Computed values

| Formula | Space group | Theory | Result |
|---|---|---|---|
| C3V4Zn | P6_3/mmc | DFT-r2SCAN | position of the reflectivity dip 460 nm; reflectance at the local minimum of the reflection spectrum 48 % |
| Au2MgZr | P4/mmm | DFT-r2SCAN | real part of the relative permittivity at 633 nm -4.5; imaginary part of the relative permittivity at 633 nm 11 |